Computed values

* monoclinic Cs2NiP2S6 (P21/c): r2SCAN+rVV10 shear modulus G 11.8 GPa, elastic modulus (E) 30.0 GPa, Poisson's ratio 0.27, ρ 3.38 g/cm³, B 20.4 GPa, universal anisotropy index A^U 1.8
* AgZr3S6 (R-3): r2SCAN shear modulus G 24.1 GPa, elastic modulus (E) 62.0 GPa, Poisson's ratio 0.29, ρ 4.28 g/cm³, B 44.1 GPa, universal anisotropy index A^U 3.9
* Bi(NO3)(SeO3) (C2/c): r2SCAN+rVV10 shear modulus G 18.6 GPa, elastic modulus (E) 47.7 GPa, Poisson's ratio 0.29, ρ 5.45 g/cm³, B 33.9 GPa, universal anisotropy index A^U 1.6
* monoclinic InGaCrF6 (C2): r2SCAN+U shear modulus G 11.4 GPa, elastic modulus (E) 30.7 GPa, Poisson's ratio 0.34, ρ 3.90 g/cm³, B 29.5 GPa, universal anisotropy index A^U 0.95
* antiperovskite Fe3SnN: r2SCAN shear modulus G 80.3 GPa, elastic modulus (E) 203 GPa, Poisson's ratio 0.27, ρ 8.32 g/cm³, B 144 GPa, universal anisotropy index A^U 0.31
* Ti4ZnN2 (Cmcm): r2SCAN shear modulus G 124 GPa, elastic modulus (E) 306 GPa, Poisson's ratio 0.24, ρ 5.51 g/cm³, B 193 GPa, universal anisotropy index A^U 0.19
* orthorhombic Ca2AuN (Cmcm): r2SCAN shear modulus G 33.7 GPa, elastic modulus (E) 86.2 GPa, Poisson's ratio 0.28, ρ 6.15 g/cm³, B 65.1 GPa, universal anisotropy index A^U 0.38
* rhombohedral BaNiCo3O8 (R-3m): r2SCAN+U shear modulus G 43.0 GPa, elastic modulus (E) 108 GPa, Poisson's ratio 0.26, ρ 4.71 g/cm³, B 72.0 GPa, universal anisotropy index A^U 3.5